| compound | symmetry | functional | remark | enthalpy of mixing ΔH_mix from the Amm2 end members Sr3BaHF7 and Pb3BaHF7 [meV/atom] |
|---|---|---|---|---|
| SrPb2BaHF7 | Amm2 | LAK | doubtful: it includes the strain energy of another functional's geometry | -11.40 |